reaction Ru(CH2CHCHCH2)(PhEt)* → Ru(cyclo[C(CHCH3)CHCHCHCHCH])(CH2CHCHCH2)* + H* on Ru(10-11), PhEt: ethylbenzene / harmonic transition-state theory on rev-vdW-DF2 (remark: this method missed its lab check on barriers; the barrier may be far too high, as the path may not begin at the reactant's lowest pose) / log10(k_f/s⁻¹) at 200 °C: 5.6 / log10(k_f/s⁻¹) at 300 °C: 6.9 / log10(k_f/s⁻¹) at 400 °C: 7.8 / common logarithm of the reaction probability per molecule striking the surface from the gas at 300 °C: 0.0